Computed values

formula	case	functional	remark	C 1s BE (vs. E_vac of the adsorbate-free surface, one-point calibration to experiment) [eV]
amorphous SiO2 surface with OH at an areal density of 4.1 nm⁻²	C atom (in C16H41HfN4; bonded to 2 H, N and C; C-N 1.49 Å, C-C 1.51 Å; one of 3 alike) of reacted Hf(NEt2)4 (turned into C16H41HfN4 (with H from the slab, on O)), adsorbed at a surface density of 0.34 × 10¹⁴ per cm²	HSE06 ΔSCF on r²SCAN+rVV10 geometries	its lab check passed, but had no case like this; one small patch, and a learned potential made the glass; the surface is metastable, as it has a lower form; other products may be lower	291.56